DFT results

compound	symmetry	case	method	remark	result
an isolated pair of neutral P and Zr atoms	-	lowest electronic state found, spin-unrestricted	scalar-relativistic r²SCAN	-	twice the total spin projection (2S_z) at 0.5 Å 1; twice the total spin projection (2S_z) at 0.6 Å 1; twice the total spin projection (2S_z) at 0.7 Å 1; twice the total spin projection (2S_z) at 0.8 Å 1; twice the total spin projection (2S_z) at 0.9 Å 1; twice the total spin projection (2S_z) at 1 Å 3
surface reaction CH<sub>2</sub>C(O)O(ads) + O(ads) → CHC(O)O(ads) + OH(ads) on Rh(211)	-	-	RPBE//rev-vdW-DF2	-	activation energy relative to the separately adsorbed reactants 1.68 eV
Si	#227	Ti_i at the 30° Shockley partial, Burgers vector 1/6⟨112⟩, line along ⟨110⟩, glide plane (111), core structure: glide set, with its core atoms paired along the line, one defect per 15.4 Å of line	r²SCAN	-	shortest bond length of Ti at the dislocation core in the +1 charge state 2.5 angstrom; Loewdin partial charge of the titanium atom at the dislocation core, for overall defect charge +1 0.67 e; m<sub>Hirshfeld</sub>(Ti) at the dislocation core, q = +1 1.63 μ_B; distance r from the core center, most stable site, charge state +1 1.0 angstrom; ΔV/V (Voronoi) of its most favorable site in the clean core (q = +1) 4.4 %
amorphous In-Ga-Zn-O (In:Ga:Zn = 2:1:3)	-	O atom (of a hydroxyl; neighbours Zn at 1.98 Å (which has 4 O), In at 2.16 Å (5 O), Zn at 2.33 Å (4 O); H at 1.014 Å; 1.01 Å from the defect) at an O vacancy holding two H (charge +2; as one H on metal and a hydroxyl; the missing O was bonded to 1 In and 2 Zn; nearest metals Zn at 1.9 Å, In at 2.2 Å, Zn at 2.4 Å, In at 3.1 Å and Zn at 3.6 Å)	HSE06 ΔSCF on r²SCAN geometries	a learned potential made the glass; without the cell's charged background, about 0.2 eV higher per unit of positive charge	ΔBE(O 1s) relative to the O mean in the defect-free film 1.17 eV
product complex of the gas-phase abstraction Pt(CH3)2(cod) + OH → Pt(cyclo[CH2CH2CHCHCH2CHCHCH])(CH3)2 + H2O	-	doublet; cod: 1,5-cyclooctadiene	ωB97X-D3(BJ)	-	C-H internuclear distance for the bond broken in going from reactants to products 2.80 angstrom; Mayer bond order for the carbon–hydrogen bond that undergoes cleavage in the reaction 0.00; distance between the O and H atoms that become bonded in the reaction 0.97 angstrom; O–H Mayer BO (bond made in the reaction) 0.92
oxygen vacancy (V_O) in the vicinity of the β-Ga<sub>2</sub>O<sub>3</sub>(-201)/amorphous Al<sub>2</sub>O<sub>3</sub> interface	-	d = 3.4 Å from interface 2 into a-Al<sub>2</sub>O<sub>3</sub>, local coordination 3 × Al	HISS	one site in one model; a metastable level in HSE06; the same calculation in HSE06 missed its lab check	ε(+1/0) above the β-Ga<sub>2</sub>O<sub>3</sub> valence band maximum 4.67 eV
gas-phase dissociative ionization e⁻ + Li(MeCp) → Li⁺ + MeCp + 2 e⁻	-	-	CCSD(T)//ωB97X-D3(BJ)	not checked against measurements	thermochemical threshold at 0 K 8.93 eV
α-cristobalite SiO<sub>2</sub>(101) with 4.9 single silanols per nm², after replacing 3.7 OH per nm² by Cl	-	in-plane supercell area: 1.63 nm2	r²SCAN+rVV10	-	number of cleaved back bonds in the supercell 0.0
anatase (TiO<sub>2</sub>)	-	vanadium incorporated on the titanium sublattice	r²SCAN	-	Bader charge on V for defect charge state q = +1 2.41 e; Bader charge on V for defect charge state q = 0 2.26 e; Bader charge on V for defect charge state q = -1 2.03 e
tetrakis(dimethylamido)hafnium(IV) on the bare (111) face of iridium	-	molecular adsorption, coverage 0.98 nm⁻²	rev-vdW-DF2	-	shortest interfacial Hf-Ir bond, adsorbate Hf to substrate Ir 2.87 angstrom
bare RuAl(110)	-	surface Ru atom (bonded to 6 Al and 4 Ru, and to Mo of the adsorbate; level with the adsorbate-free surface's top heavy atom) beside reacted MoOCl4 (split into Cl3MoO (on Al and Ru) and Cl (on Al and Ru)), coverage 1.00 per nm²	PBEsol ΔSCF on r²SCAN+rVV10 geometries	its lab check passed, but had no case like this; its calibration, in a metal, may not carry over; other products may be lower	Ru 3d5/2 XPS peak position on a Fermi-referenced binding-energy scale calibrated with one measured line 279.25 eV
gaseous SeH(CF3)	-	name: hydrido(trifluoromethyl)selenium	B2GP-PLYP-D3(BJ)//ωB97X-D3(BJ)	-	vertical IE 10.20 eV
4H-SiC(0001), with one H on each top Si atom	-	band of the Si-H stretch of SiH bonded to three C (12 modes per cell), 1.0 nm² cell	GGA-PBEsol	not checked against measurements; rough, from few k-points	sum of the two in-plane components of the infrared intensity per cell 0.0 km/mol
amorphous oxide of Ga and Zn in the atomic ratio 5:1	-	Zn atom (bonded to 4 O; 3.48 Å from the defect) at an O vacancy holding one H (charge -1; as H on metal; the missing O was bonded to 3 Ga; nearest metals Ga at 1.5 Å, Ga at 1.7 Å, Ga at 2.1 Å, Ga at 3.2 Å and Ga at 3.4 Å)	HSE06 on r²SCAN geometries	such values missed their lab check; a learned potential made the glass; metals trap two of the electrons, and in HSE06 such forms are almost never as stable as charge +1	⁶⁷Zn quadrupolar coupling constant C_Q 18.6 MHz
orthorhombic Pca2_1 ZrO<sub>2</sub> with La and Ga on 3.12% and 3.12% of the cation sites and compensating V_O on 1.56% of the O sites	-	fully relaxed, single Zr<sub>30</sub>LaGaO<sub>63</sub> SQS	r²SCAN+rVV10	-	ECN of O 3.3; average length of bonds to O 2.139 angstrom
the reactant complex of the gas-phase ligand exchange AlCl3 + Al(C2H5)3 → Al(C2H5)Cl2 + Al(C2H5)2Cl	-	singlet	PBE0-D3(BJ)//ωB97X-D3(BJ)	not checked against measurements	enthalpy at 298 K with respect to the infinitely separated reactants -59.7 kJ/mol
H interstitial in 10:1:1 (In:Ga:Zn) amorphous In-Ga-Zn oxide	-	structure 6, 177 atoms per cell	r²SCAN + transition-state theory	a learned potential made the glass; not checked against measurements	proton diffusivity relative to that of the deuteron at 100 °C 1.7; proton diffusivity relative to that of the deuteron at 200 °C 1.5; proton diffusivity relative to that of the deuteron at 300 °C 1.4; proton diffusivity relative to that of the deuteron at 400 °C 1.4
the reaction HBr* → Br* + H* on Mo(110) precovered with 6.2 Br per nm²	-	1.12 nm² cell	optB88-vdW//rev-vdW-DF2	not checked against measurements	reaction energy with each species adsorbed separately -2.17 eV
niobium and nitrogen co-doped monoclinic HfO<sub>2</sub> (P21/c) with cation-site and anion-site dopant fractions of 3.12% and 1.56% respectively	-	fully relaxed, single Hf<sub>31</sub>NbO<sub>63</sub>N SQS	GGA-PBEsol	not checked against measurements	energy referenced to the polar Pca21 structure -64.7 meV per formula unit
Pt	#225	freestanding [111]-oriented nanowire, 0.58 nm in diameter,, temperature 300 K, axial current flow, 12 atoms in the 1D unit cell	RPBE on rescaled PBEsol geometries	not checked against measurements; its moments gain little, and may vanish with more k-points	Sharvin conductance 4.85 G₀; Sharvin conductance per unit cross section G<sub>Sh</sub>/A 1.36 ×10¹⁵ S/m²; ballistic G/A as a fraction of the bulk value 0.684; relative conductivity σ/σ<sub>bulk</sub> (constant-τ approximation, same τ for both) 0.392; percentage of ballistic conductance carried by majority-spin electrons 40 %
Al(N(CH<sub>3</sub>)<sub>2</sub>)Cl* decomposition to Al(N(CH<sub>3</sub>)<sub>2</sub>)* + Cl* on the aluminum-terminated (110) surface of Al<sub>3</sub>Ti	-	-	rev-vdW-DF2	this method puts whole depositions too far uphill	reaction energy with each species adsorbed separately 0.89 eV
hydroxylated α-Al<sub>2</sub>O<sub>3</sub>(0001) (15.3 bridging OH/nm²)	-	band of the O-H stretch of hydrogen-bonded OH bonded to two Al (the 3rd highest in wavenumber of 3 such; one mode per cell) at the reacting site after the step O-H* + SiMe3Cl → O-SiMe3* + HCl, slab model with a cell area of 1.4 nm²	HSE06-D3(BJ)	such values missed their lab check in r2SCAN+rVV10; the product may have lower forms	vibrational frequency in the harmonic approximation 3795 1/cm
gas-phase dissociative electron attachment e⁻ + AlMe2(OEt) → AlMe(OEt) + CH3⁻	-	-	PBE0-D3(BJ)//ωB97X-D3(BJ)	not checked against measurements	thermochemical threshold at 0 K 3.44 eV
amorphous oxide of In and Ga in the atomic ratio 1:2	-	In atom (neighbours O at 2.07, 2.11, 2.12 and 2.35 Å; nearest metal Ga at 3.20 Å; 2.1 Å from the defect) at an O vacancy (charge +1; the missing O was bonded to 2 In and 1 Ga; nearest metals Ga at 1.9 Å, In at 2.1 Å, In at 2.7 Å, Ga at 3.5 Å and Ga at 3.5 Å)	r²SCAN	not checked against measurements; a learned potential made the glass; this method's Ga and In couplings were 30 to 70% too small in two measured radicals; the isotropic part lacks core polarization; this form is never the stable one in HSE06	Fermi contact term for ¹¹⁵In 1446 MHz; weakest principal hyperfine coupling to the indium-115 nucleus 1386 MHz; principal ¹¹⁵In hyperfine coupling constant of intermediate magnitude 1389 MHz; strongest principal hyperfine coupling to the indium-115 nucleus 1564 MHz
GaP(001)-2×2:H	-	reaction Zn(CH3)2(g) + H* → ZnCH3* + CH4(g) (exchange with a surface group; the molecule's C atom bonds to the surface group's H atom, and the rest of the molecule stays on the surface) at a surface P atom, 1 H/dimer, cell area 1.18 nm²	ωB97M-V//r²SCAN+rVV10	not checked against measurements	E<sub>a</sub> (relative to the adsorbed state) 1.29 eV; relative energy of the transition state (zero = separated reactants) 0.76 eV; activation energy of the reverse reaction starting from the adsorbed products 2.04 eV; energetic span of the reaction path, desorption included (largest rise from any state to a later one) 1.29 eV
TiN	#225	tungsten diffusion by exchange with a vacancy, on the Ti sublattice, in a pair with one Ti vacancy	PBEsol on r²SCAN geometries	the same calculation in r2SCAN missed its lab check	activation energy of diffusion at a fixed vacancy concentration 4.40 eV
GaN(000-1):H	-	reaction Ga(CH3)3(g) + H* → Ga(CH3)2* + CH4(g) (exchange with a surface group; the molecule's C atom bonds to the surface group's H atom, and the rest of the molecule stays on the surface) at a surface N atom, H coverage of 3/4 monolayer, surface supercell of 1.05 nm²	transition-state theory on rev-vdW-DF2//r²SCAN+rVV10	not checked against measurements	base-10 logarithm of the per-site rate (s⁻¹, per free site) of barrier crossing from the gas at 1 Torr and 700 °C 0.9; base-10 logarithm of the per-site rate (s⁻¹, per free site) of barrier crossing from the gas at 1 Torr and 900 °C 0.8; base-10 logarithm of the per-site rate (s⁻¹, per free site) of barrier crossing from the gas at 1 Torr and 1100 °C 0.8; lg(k/s⁻¹), adsorbed state → TS, at 700 °C 7.5; lg(k/s⁻¹), adsorbed state → TS, at 900 °C 8.6; lg(k/s⁻¹), adsorbed state → TS, at 1100 °C 9.4
clean Si-terminated Ge(001)-(2×1)	-	reaction SiH4(g) → SiH3* + H* (dissociative adsorption) at the two atoms of one dimer (bare Si and bare Si), 2.56 nm² simulation cell	r²SCAN+rVV10	this method missed its lab check on barriers	E<sub>a</sub> (relative to the adsorbed state) 0.19 eV; relative energy of the transition state (zero = separated reactants) -0.19 eV; energy barrier of the reverse step 2.04 eV; E<sub>a</sub>,overall (largest energy increase from any state to a later one) 0.19 eV
Si-terminated IrSi(011) slab with As substituted at one Si site 2.7 Å below the surface	-	c > a > b cell setting	BEEF-vdW on rescaled rev-vdW-DF2 geometries	the same calculation in rev-vdW-DF2 missed its lab check on pure metals	formation energy of substitutional As at the Si site relative to AsH<sub>3</sub>(g) − 3/2 H<sub>2</sub>(g) and Si(s) 0.53 eV
Cu	#225	freestanding 0.72-nm-thick (100)-oriented thin film, 4 atomic layers thick, top surface covered by an ordered oxygen overlayer at 7.8 atoms nm⁻², T = 300 K, current ∥ [001]	PBEsol on rescaled r²SCAN geometries	not checked against measurements	width-normalized ballistic conductance at ΔE<sub>F</sub> = -0.2 eV 5.61 G₀/nm; width-normalized ballistic conductance at ΔE<sub>F</sub> = -0.1 eV 6.25 G₀/nm; width-normalized ballistic conductance at ΔE<sub>F</sub> = +0.1 eV 7.32 G₀/nm; width-normalized ballistic conductance at ΔE<sub>F</sub> = +0.2 eV 7.77 G₀/nm
substitutional Rh at the Ni site 0.7 Å below the Si-terminated NiSi<sub>2</sub>(111) surface	-	-	RPBE on rescaled rev-vdW-DF2 geometries	the same calculation in rev-vdW-DF2 missed its lab check on pure metals	E<sub>f</sub>(Rh_Ni) vs. solid Rh and FM bulk Ni -0.55 eV; E<sub>seg</sub> (vs. equivalent site 3.8 Å deep, negative when this site is preferred) 0.11 eV
Σ27 (115)[1-10] symmetric tilt grain boundary in diamond-cubic C	-	-	GGA-PBEsol	not checked against measurements; a lower structure may exist	W<sub>sep</sub> (work of separation) 8.14 J/m2